First-principles data

We ran PBEsol ΔSCF on r²SCAN+rVV10 geometries on a surface Mo atom (bonded to 10 Mo, and to 2 C of the adsorbate; 0.1 Å above the adsorbate-free surface's top heavy atom; one of 2 alike) beside intact adsorbed RuCp2 on Mo(110) (clean surface) (adsorbed at an areal density of 0.89/nm²) (remark: its lab check passed, but had no case like this; partly dissociated, with a bond stretched by over 18%) and found that its core-level Mo 3d5/2 binding energy (from the Fermi level, calibrated to one measured line) is 227.77 eV and its core-level Mo 3d5/2 binding-energy shift (relative to the substrate's own line) is -0.13 eV.